Calculated properties

β-Si$_{3}$N$_{4}$, Ti$_{\mathrm{i}}$ defect, net spin 2 μB at charge 0 and 1 μB at charge -1, in a metastable form at charge -1 by DD-r2SCAN (remark: one charge is never the lowest (negative U); such values missed their lab check) -> E$_{em}$^vert (e⁻ capture, initial q = 0) 0.06 eV, E$_{abs}$ for electron photoemission to the conduction band from q = -1 (vertical) 1.32 eV, vertical photoluminescence energy for hole capture at charge -1 5.64 eV, vertical valence-band-to-defect transition energy, initial charge 0 6.89 eV
HfAl$_{3}$ (space group No. 139), vacancy-mediated Al self-diffusion jump, 2.96 Å jump with fractional vector 0, -0.5, 0.25, from the 2b Al site to the 4d Al site, D022 structure by r2SCAN (remark: not checked against measurements) -> forward hop barrier 0.77 eV, energy barrier for the reverse jump 1.27 eV
L12 Al3Sc(111) / Si-terminated fluorite NiSi2(111) junction, listed from the bottom up, matched at 3:7 surface cells, strained by up to 0.3%, each crystal's close-packed rows turned from the last one's by 11° by LAK + Landauer transport (remark: the same calculation in r2SCAN missed its lab check on sharp joins of pure metals; an idealized interface) -> AR 2.72 fΩ m², average reflection probability for electrons incident from the lower Al$_{3}$Sc 59.1 %, averaged electron reflection probability from the overlying NiSi$_{2}$ side 60.6 %, area-normalized Landauer conductance 0.2199 ×10¹⁵ S/m²
gaseous Ir(NMe2)3⁺, doublet, cation of: tris(dimethylamido)iridium by ωB97X-D3(BJ) -> vibrational zero-point energy 6.761 eV
Si$_{0.5}$Ge$_{0.5}$(100)-2×1 capped with one H per dimer atom, etch step (*Ge)Ge(OH)3 + H2O(g) + H2O(g) → *GeH + Ge(OH)4(g) + H2O(g) (H2O breaking the last Ge-Ge back bond, with a second H2O as the proton's relay; once the site has reacted with 2 H2O), 1.22 nm² cell by HSE06-D3(BJ)//r2SCAN+rVV10 (remark: not checked against measurements; one random arrangement of the alloy) -> total adsorption energy of both molecules before reaction, negative if bound -0.97 eV, energy change of reaction, separated reactants to products after desorption 0.39 eV, reaction energy to the adsorbed products, referenced to the separated reactants, excluding desorption -0.54 eV, ΔE$_{des}$ for both gaseous products 0.93 eV
zinc blende AlN with In on 4.17% of the cation sites, stress-free, one quasi-random Al46In2N48 cell by r2SCAN (remark: not checked against measurements) -> energy relative to the wurtzite-type (B4) structure 44.0 meV per formula unit
InGaZnO$_{4}$ (amorphous, quench rate = 270 K/ps), Ga atom (neighbours O at 1.87, 1.92, 1.98, 1.99 and 2.06 Å; nearest metal In at 3.00 Å; 4.92 Å from the defect) at an O vacancy (charge +1; the missing O was bonded to 1 In, 1 Ga and 2 Zn; nearest metals Ga at 1.8 Å, In at 2.1 Å, Zn at 2.3 Å, Zn at 2.5 Å and In at 3.6 Å) by r2SCAN (remark: a learned potential made the glass; this form is never the stable one in HSE06) -> local s spin magnetization inside the PAW sphere 0.004 electrons, p spin population ρ$_{p}$ inside the atom's PAW sphere 0.004 electrons, atomic d spin population ρ$_{d}$ within the PAW radius 0.001 electrons
surface reaction BN_ad → B_ad + N_ad on the Ni termination of δ-Ni$_{2}$Si(100) (unit cell with b < a < c) by rev-vdW-DF2 (remark: the saddle has no imaginary mode on a rigid slab; the surface itself rearranges) -> transition-state B–N bond length for the bond being broken 2.19 Å, q$_{Bader}$(ads) at the TS -1.41 e, ZPE(TS) − ZPE(reactant state) -0.04 eV
MoRh$_{2}$O$_{6}$ (space group No. 136), r2SCAN structure by PBEsol (remark: it has a gap, or nearly one, in some functional, so may be no metal) -> resistivity–mean free path product for transport along a, constant-λ approximation 24.9 ×10⁻¹⁶ Ω m², ρ₀λ product along c (constant mean free path approximation) 26.3 ×10⁻¹⁶ Ω m², ρ·λ (constant-MFP model, with ρ taken as 3/Tr σ) 25.3 ×10⁻¹⁶ Ω m²
CF$_{3}$/Mo(110) by RPBE//rev-vdW-DF2 (remark: the same calculation in rev-vdW-DF2 missed its lab check) -> reaction energy to form it from the gases HF, CH$_{4}$ and H$_{2}$ 2.85 eV
amorphous In-Ga-Zn oxide (In:Ga:Zn = 1:2:1), O atom (neighbours Ga at 1.86 Å (which has 4 O), Ga at 1.88 Å (4 O), Zn at 2.11 Å (4 O); 2.43 Å from the defect) at interstitial H (charge 0; as H on metal; nearest metals Zn at 1.8 Å, Ga at 2.5 Å, Ga at 2.9 Å, Ga at 3.0 Å and Ga at 3.1 Å) by r2SCAN (remark: a learned potential made the glass; this form is never the stable one in HSE06) -> isotropic component of the ¹⁷O hyperfine tensor -42.6 MHz, ¹⁷O hyperfine principal value (smallest in magnitude) -30.0 MHz, principal ¹⁷O HFCC (middle in magnitude) -30.4 MHz, largest-magnitude ¹⁷O A-tensor principal component -67.4 MHz
a-HfO$_{2}$ (6.7 OH/nm²) bearing O-MoO$_{2}$Cl* from O-H* + MoO$_{2}$Cl$_{2}$ → O-MoO$_{2}$Cl* + HCl, reaction MoO2Cl* + H2 → MoHOCl(OH)*, 1.19 nm² cell, gas at 10 Pa by transition-state theory on r2SCAN+rVV10 (remark: not checked against measurements; a lower path may exist; one patch of a glass that a learned potential made; the product can fall back, so it assumes a further step that takes 1 s; with estimated vibrations) -> log10 of the net turnover frequency in s⁻¹ at 150 °C, neglecting competing reactions -15.5, log10 of the net turnover frequency in s⁻¹ at 250 °C, neglecting competing reactions -14.8, log10 of the net turnover frequency in s⁻¹ at 350 °C, neglecting competing reactions -14.3, log10 of the net turnover frequency in s⁻¹ at 450 °C, neglecting competing reactions -14.0
CH$_{2}$C on the (111) surface of iridium precovered with 3.9 iodine atoms per nm², 1.03 nm² cell by rev-vdW-DF2 (remark: this method missed its lab check on clean surfaces) -> formation energy relative to CH$_{4}$(g) and H$_{2}$(g) 1.76 eV, change in adsorbate binding energy from the clean surface (positive = weakened, negative = strengthened) 0.41 eV
Fe in place of Ti paired with a vacancy of O at the head-to-tail 90° domain wall on (101) in tetragonal PbTiO3, charge +1, defect at (0.5, 0.5, 0.5) and (1, 0.5, 0.5) of the non-polar parent's cell, one defect per 89 Å² of wall by r2SCAN+rVV10 (remark: not checked against measurements; the periodic cell distorts the wall's potential step; uncorrected for its images' field, which can attract the wall) -> defect binding energy at the domain wall, where positive values favour binding 0.023 eV, abs(ΔE) between the two domains 0.498 eV
the sublimation 1/2 Zn2(C10H24N3O)2(Me)2(s) → ZnC11H27N3O(g) (C10H24N3O has SMILES CN(C)CC([O-])(CN(C)C)CN(C)C), molecular crystal, space group P21/c, 2 formula units per primitive cell by PBE0-D4//rev-vdW-DF2 (remark: the same calculation in rev-vdW-DF2 missed its lab check on differences between like compounds) -> ΔE$_{sub}$ (static, no vibrations) 140.3 kJ/mol, ΔH$_{subl}$ at T = 298 K 134.8 kJ/mol
ferroelectric Pca2_1 Hf$_{0.5}$Zr$_{0.5}$O$_{2}$(001) film sandwiched between W(110) electrodes under short-circuit conditions, 8 cation planes thick, ordered alloy, bcc W strained to fit the film, abrupt single-domain model, polarization counted from cubic fluorite, with Ti in place of all the outermost cations at its top interface by r2SCAN+rVV10 (remark: not checked against measurements; such voltages were far off in lab checks, mostly with the wrong sign) -> built-in voltage V$_{bi}$ (top minus bottom electron barrier, D = 0) 0.06 V
Si, Au$_{\mathrm{Si}}$–F$_{\mathrm{i}}$ pair, charge -1, spin 1/2, about Cs symmetry, nucleus: Si with 4 Si at 2.36 Å, 3.8 Å from the atom with the most spin, mean of 2 alike by DD-PBE0 on HSE06 geometries (remark: sensitive to the k-mesh) -> Voronoi spin population of the atom 0.019 electrons
clean Si(001)-2×1, with one As atom just under the site, reaction SiH3CH3(g) → SiH2CH3* + H* (dissociative adsorption) at the two atoms of one dimer (bare Si and bare Si), 2.36 nm² cell by r2SCAN+rVV10 -> ZPE(TS) − ZPE(separated reactants) 0.01 eV, ΔZPE of reaction (separated reactants → product) 0.05 eV
gaseous Ti(NEtMe)2, name: bis(ethylmethylamido)titanium by binary-encounter-Bethe (BEB) theory on Hartree-Fock orbitals with an ωB97M-V threshold (remark: not checked against measurements; Hartree-Fock's electronic state may differ from DFT's) -> Maxwellian EII rate coefficient at kT_e = 2 eV 1.5e-15 m³/s, Maxwellian EII rate coefficient at kT_e = 3 eV 7.6e-15 m³/s, Maxwellian EII rate coefficient at kT_e = 5 eV 3.8e-14 m³/s, Maxwellian EII rate coefficient at kT_e = 10 eV 1.8e-13 m³/s
initially clean Cu(111) after adsorption of 27.3 O atoms per nm², 0.66 nm² cell by r2SCAN+rVV10 (remark: a rebuilt layer, which a real surface needn't reach; from a provisional projection) -> pre-modification mean ICOHP of the Cu-Cu back bonds that survive, at surface Cu that becomes bonded to 1 added O -0.83 eV, mean ICOHP of the intact Cu–Cu back bonds after modification, for surface Cu bonded to 1 added O -0.78 eV
amorphous In-Ga oxide (In:Ga = 1:5), O atom (neighbours Ga at 1.77 Å (which has 3 O), Ga at 1.78 Å (4 O); 2.85 Å from the defect) at an O vacancy holding two H (charge +1; as H2; the missing O was bonded to 1 In and 2 Ga; nearest metals Ga at 1.9 Å, Ga at 2.2 Å, In at 2.4 Å, Ga at 3.3 Å and Ga at 3.6 Å) by r2SCAN (remark: a learned potential made the glass; this form is never the stable one in HSE06) -> local s spin magnetization inside the PAW sphere 0.003 electrons, p spin population ρ$_{p}$ inside the atom's PAW sphere 0.071 electrons
amorphous InGaZnO$_{4}$ with an amorphous SiO$_{2}$ overlayer, Ga atom (bonded to 5 O at 1.91 to 1.97 Å; 0.3 Å into the amorphous InGaZnO4 from the interface) in a stack by HSE06 ΔSCF (remark: atoms' shifts narrowly missed their lab check; one small model of the interface) -> Ga 2p binding energy shift relative to the average inside the amorphous InGaZnO$_{4}$ 0.48 eV
Ru (space group No. 194), tin impurity atom on the (0001) facet, unreconstructed, with the B step (close-packed, with a triangular microfacet), on the vicinal (01-19) surface with terraces 10.5 Å wide on average, between A and B steps in turn, one Sn per 8.1 Å of step by r2SCAN+rVV10 on rescaled PBEsol geometries (remark: not checked against measurements) -> step-edge binding energy E$_{b}$ (most favourable terrace site to most favourable step site, positive for attraction to the step) 0.34 eV, change in step energy per unit length on moving Sn from the terrace to the step -42 meV/Å, log10 enrichment factor of the preferred step site over the preferred terrace site from dilute-limit Boltzmann statistics at 25 °C 5.8, log10 enrichment factor of the preferred step site over the preferred terrace site from dilute-limit Boltzmann statistics at 200 °C 3.7, log10 enrichment factor of the preferred step site over the preferred terrace site from dilute-limit Boltzmann statistics at 400 °C 2.6
dissociative electron ionisation of isolated Si(SiCl$_{3}$) (products: Si, SiCl$_{3}$⁺, 2 e⁻) by CCSD(T)//ωB97X-D3(BJ) (remark: not checked against measurements) -> thermodynamic threshold (T = 0 K) 10.52 eV
NaCl-type AlN with Sc substituting 50% of the cations, stress-free, one quasi-random Al24Sc24N48 cell by PBEsol (remark: the same calculation in r2SCAN+rVV10 missed its lab check) -> energy relative to the wurtzite-type (B4) structure -145.4 meV per formula unit
H interstitial in amorphous In-Zn-O (In:Zn = 2:1), 168-atom sample no. 5, Fermi level at the conduction band minimum, against ½H2 by DD-PBE0 (remark: a learned potential made the glass; not checked against measurements; includes a lasting rearrangement of the glass) -> ΔE$_{f}$ of OH adjacent to two trapped electrons at its lowest-energy site (q = -1) 0.21 eV
otherwise clean germanium (001)-(2×1) surface, reaction Cl* + H* → HCl(g) (recombinative desorption) at neighbouring atoms of two dimers in one row (Ge-Cl and Sn-H), 2.56 nm² cell by transition-state theory on HSE06-D3(BJ)//r2SCAN+rVV10 (remark: r2SCAN+rVV10 missed its lab check on barriers; the products lie above the transition state) -> log10[k(300 °C)/s⁻¹] 3.0, log10[k(400 °C)/s⁻¹] 4.5, log10[k(500 °C)/s⁻¹] 5.6
CH3NCH2 adsorbed on Si-terminated ZrSi2(021) (axes c < a < b) by RPBE//rev-vdW-DF2 (remark: the same calculation in rev-vdW-DF2 missed its lab check on binding energies) -> harmonic Gibbs free energy of adsorption at 10 Pa and 200 °C 0.59 eV, harmonic Gibbs free energy of adsorption at 10 Pa and 300 °C 0.87 eV, harmonic Gibbs free energy of adsorption at 10 Pa and 400 °C 1.15 eV
the gas-phase dissociative electron attachment e⁻ + GaBr → Ga + Br⁻ by PBE0-D3(BJ)//ωB97X-D3(BJ) (remark: not checked against measurements) -> thermodynamic threshold (T = 0 K) 0.91 eV
ordered Hf$_{0.5}$Zr$_{0.5}$O$_{2}$ (space group No. 7), C$_{\mathrm{O}}$–N$_{\mathrm{O}}$ pair, an ordered alloy, in its lowest form at each charge by DD-r2SCAN (remark: the supercell may bias an open shell's anisotropy; not checked against measurements) -> slope of the defect formation energy versus biaxial strain in the (001) plane (tensile positive) for charge state 0 -335 meV/%, strain derivative of the defect formation energy under uniaxial tension along [100], charge state 0 -129 meV/%
Rh (space group Fm-3m), Rh vacancy at the 1/2⟨110⟩ edge dislocation, Burgers vector 1/2⟨110⟩, line along ⟨112⟩, glide plane (111), one defect per 9.3 Å of line by r2SCAN on PBEsol geometries (remark: this method missed its lab check in other metals) -> defect–dislocation binding energy, positive for attraction 0.76 eV
a-Ta$_{2}$O$_{5}$ with 4.7 OH/nm², reaction O-Hf(C5H5)(NMe2)2* + H2O → O-Hf(C5H5)(NMe2)(OH)* + HNMe2 (co-reactant's ligand exchange; following O-H* + HfCp(NMe2)3 → O-Hf(C5H5)(NMe2)2* + HNMe2; the grafted Hf is bonded to one O of the surface), 1.27 nm² cell by r2SCAN+rVV10 (remark: not checked against measurements; one patch of a glass that a learned potential made; other bonds change too) -> energy change on going from the separated reactants to the separated products 0.09 eV, reaction energy to the adsorbed product state, referenced to the separated reactants, before desorption -1.25 eV, product desorption energy 1.34 eV